{"formula": "Zr5C4", "sg": "P-1", "case": "(011) surface", "xc": "DFT-r2SCAN", "work function [eV]": 2.72}